Simulation summary

Compound	Symmetry	Theory	Result
YCuZnP2	P3m1	DFT-r2SCAN	high-frequency dielectric constant ε_∞ 15.61; lowest zone-centre optical mode frequency 86 cm-1; highest Γ-point phonon frequency including LO–TO splitting 350 cm-1
RbNaSiO3	Pc	DFT-r2SCAN	high-frequency dielectric constant ε_∞ 2.48; lowest zone-centre optical mode frequency 40 cm-1; highest Γ-point phonon frequency including LO–TO splitting 1097 cm-1; average polar-mode frequency ⟨ω⟩ 122 cm-1
YBi2O3Cl3	C2/m	DFT-r2SCAN	high-frequency dielectric constant ε_∞ 4.80
TiSiSe4	C2/m	DFT-r2SCAN	high-frequency dielectric constant ε_∞ 10.19
NaLaO2	R-3m	DFT-r2SCAN	high-frequency dielectric constant ε_∞ 3.60
NaBiCl4	P-1	DFT-r2SCAN	high-frequency dielectric constant ε_∞ 3.63; lowest zone-centre optical mode frequency 35 cm-1; highest Γ-point phonon frequency including LO–TO splitting 287 cm-1; average polar-mode frequency ⟨ω⟩ 53 cm-1
CsI2O5F	Cm	DFT-r2SCAN	high-frequency dielectric constant ε_∞ 3.14
Ra2BeF6	Fm-3m	DFT-r2SCAN	high-frequency dielectric constant ε_∞ 2.49; lowest zone-centre optical mode frequency 87 cm-1; highest Γ-point phonon frequency including LO–TO splitting 586 cm-1
RbBr3	R-3m	DFT-r2SCAN	high-frequency dielectric constant ε_∞ 3.73
LuSI	Pmmn	DFT-r2SCAN	high-frequency dielectric constant ε_∞ 4.57
Zn3WO6	R-3	DFT-HSE06	high-frequency dielectric constant ε_∞ 4.58; lowest zone-centre optical mode frequency -78 cm-1; highest Γ-point phonon frequency including LO–TO splitting 875 cm-1
CeHf2O6	Pca2_1	DFT-r2SCAN	high-frequency dielectric constant ε_∞ 5.44; lowest zone-centre optical mode frequency 58 cm-1; highest Γ-point phonon frequency including LO–TO splitting 780 cm-1; average polar-mode frequency ⟨ω⟩ 142 cm-1
LiYO2	R-3m	DFT-r2SCAN	high-frequency dielectric constant ε_∞ 3.60; lowest optical phonon frequency 7 cm-1; highest Γ-point phonon frequency including LO–TO splitting 610 cm-1; ν(Li) for oscillation in unison with its own images 267 cm-1
KCuAu2S2	P2/c	DFT-r2SCAN	high-frequency dielectric constant ε_∞ 5.80; lowest optical phonon frequency 28 cm-1; highest Γ-point phonon frequency including LO–TO splitting 391 cm-1; ν(K) for oscillation in unison with its own images 75 cm-1
CsPbF3	Amm2	DFT-r2SCAN	high-frequency dielectric constant ε_∞ 2.84
Na5Sr4Nb7O24	R3	DFT-r2SCAN	high-frequency dielectric constant ε_∞ 4.47; lowest zone-centre optical mode frequency -14 cm-1; highest Γ-point phonon frequency including LO–TO splitting 893 cm-1